DFT results

Within optB86b-vdW on r²SCAN geometries, Ir migration by the vacancy mechanism in CoSi2 in Fm-3m (on Co's site, paired with a vacancy of Co) (remark: the same calculation in r2SCAN missed its lab check; an upper bound) is found to have an E_a for diffusion at constant c_v of 2.27 eV.

Vacancy-mediated Li diffusion in Ni3Si in Pm-3m, no. 221 (on the Ni sublattice, in a pair with one Ni vacancy) was studied in RPBE on r²SCAN geometries (remark: the same calculation in r2SCAN missed its lab check; an upper bound), where its E_a for diffusion at constant c_v equals 0.80 eV.

Re migration by the vacancy mechanism in Ru2Al3 in I4/mmm (on Ru's site, paired with a vacancy of Ru) was studied in optB86b-vdW on r²SCAN geometries (remark: the same calculation in r2SCAN missed its lab check), where its E_a for diffusion at constant c_v equals 2.64 eV.

Within RPBE on r²SCAN geometries, vacancy-mediated Sb diffusion in NiAl in Pm-3m, no. 221 (Sb substituting for Ni together with an Ni vacancy as the initial state, whose lowest-energy solute-vacancy complex places Sb on an Al site) (remark: the same calculation in r2SCAN missed its lab check; may not be converged with the cell's size; an upper bound) is found to have an E_a for diffusion at constant c_v of 1.67 eV.

Within RPBE on r²SCAN geometries, vacancy-mediated Pd diffusion in VN in P-6m2, no. 187 (on the V sublattice, in a pair with one V vacancy) (remark: the same calculation in r2SCAN missed its lab check; a structure wasn't relaxed in its final electronic state) is found to have an E_a for diffusion at constant c_v of 2.14 eV.

Within RPBE on r²SCAN geometries, vacancy-mediated Bi diffusion in MoC in P-6m2, no. 187 (on the C sublattice, in a pair with one C vacancy) (remark: the same calculation in r2SCAN missed its lab check) is found to have an E_a for diffusion at constant c_v of 3.08 eV.

Ga migration by the vacancy mechanism in W2C in P-31m (on W's site, paired with a vacancy of W) was studied in r²SCAN (remark: this method missed its lab check), where its E_a for diffusion at constant c_v equals 2.44 eV.

Vacancy-mediated Hf diffusion in ZrB2 in P6/mmm, no. 191 (on the Zr sublattice, in a pair with one Zr vacancy) was studied in optB86b-vdW on r²SCAN geometries (remark: the same calculation in r2SCAN missed its lab check; may not be converged with the cell's size), where its E_a for diffusion at constant c_v equals 6.12 eV.

Within RPBE on r²SCAN geometries, vacancy-mediated vanadium diffusion in IrO2 in P4_2/mnm, no. 136 (on the Ir sublattice, in a pair with one Ir vacancy) (remark: the same calculation in r2SCAN missed its lab check) is found to have an E_a for diffusion at constant c_v of 3.49 eV.

Within optB86b-vdW on r²SCAN geometries, vacancy-mediated Sn diffusion in NbN in P-6m2, no. 187 (on the Nb sublattice, in a pair with one Nb vacancy) (remark: the same calculation in r2SCAN missed its lab check) is found to have an E_a for diffusion at constant c_v of 2.84 eV.

Within optB86b-vdW on r²SCAN geometries, vacancy-mediated Y diffusion in RuAl in Pm-3m, no. 221 (on the Ru sublattice, in a pair with one Ru vacancy) (remark: the same calculation in r2SCAN missed its lab check; an upper bound) is found to have an E_a for diffusion at constant c_v of 1.90 eV.

Within optB86b-vdW on r²SCAN geometries, vacancy-mediated Rh diffusion in V2AlC in P6_3/mmc, no. 194 (on the Al sublattice, in a pair with one Al vacancy) (remark: the same calculation in r2SCAN missed its lab check) is found to have an E_a for diffusion at constant c_v of 1.00 eV.

Within optB86b-vdW on r²SCAN geometries, vacancy-mediated Rh diffusion in HfN in Fm-3m, no. 225 (on the Hf sublattice, in a pair with one Hf vacancy) (remark: the same calculation in r2SCAN missed its lab check) is found to have an E_a for diffusion at constant c_v of 2.83 eV.

Within r²SCAN, vacancy-mediated Sc diffusion in TiN in Fm-3m, no. 225 (on the Ti sublattice, in a pair with one Ti vacancy) (remark: this method missed its lab check) is found to have an E_a for diffusion at constant c_v of 3.91 eV.

Vacancy-mediated Mn diffusion in Pd2Si in P-62m, no. 189 (on the Pd sublattice, in a pair with one Pd vacancy) was studied in r²SCAN (remark: this method missed its lab check), where its E_a for diffusion at constant c_v equals 1.10 eV.

Within r²SCAN, vacancy-mediated Y diffusion in RuTi in Pm-3m, no. 221 (on the Ti sublattice, in a pair with one Ti vacancy) (remark: this method missed its lab check; an upper bound) is found to have an E_a for diffusion at constant c_v of 2.41 eV.

Within PBEsol on r²SCAN geometries, Pt migration by the vacancy mechanism in MoP in P-6m2 (on Mo's site, paired with a vacancy of Mo) (remark: the same calculation in r2SCAN missed its lab check; a structure wasn't relaxed in its final electronic state; a saddle isn't fully relaxed; an upper bound) is found to have an E_a for diffusion at constant c_v of 3.67 eV.

Within r²SCAN, vacancy-mediated Zn diffusion in RhSi in Pnma, no. 62 (replacing silicon, paired with a silicon vacancy, b the shortest and c the longest axis) (remark: this method missed its lab check) is found to have an E_a for diffusion at constant c_v of 0.61 eV.

Within RPBE on r²SCAN geometries, vacancy-mediated In diffusion in TiTaN2 in I4_1/amd, no. 141 (ordered alloy, substitutional on the N site, paired with a N vacancy) (remark: the same calculation in r2SCAN missed its lab check) is found to have an E_a for diffusion at constant c_v of 1.35 eV.

Vacancy-mediated Zn diffusion in TaN in P-6m2, no. 187 (on the N sublattice, in a pair with one N vacancy) was studied in optB86b-vdW on r²SCAN geometries (remark: the same calculation in r2SCAN missed its lab check; may not be converged with the cell's size), where its E_a for diffusion at constant c_v equals 2.53 eV.

Within r²SCAN, vacancy-mediated Li diffusion in OsAl in Pm-3m, no. 221 (on the Os sublattice, in a pair with one Os vacancy) (remark: this method missed its lab check; an upper bound) is found to have an E_a for diffusion at constant c_v of 2.65 eV.

Vacancy-mediated Li diffusion in PtAl2 in Fm-3m, no. 225 (on the Al sublattice, in a pair with one Al vacancy) was studied in r²SCAN (remark: this method missed its lab check), where its E_a for diffusion at constant c_v equals 0.98 eV.

K migration by the vacancy mechanism in Ti5Si3 in P63/mcm (on Ti's site, paired with a vacancy of Ti) was studied in r²SCAN (remark: this method missed its lab check), where its E_a for diffusion at constant c_v equals 2.44 eV.

Os migration by the vacancy mechanism in NbC in Fm-3m (on C's site, paired with a vacancy of C) was studied in r²SCAN (remark: this method missed its lab check), where its E_a for diffusion at constant c_v equals 2.34 eV.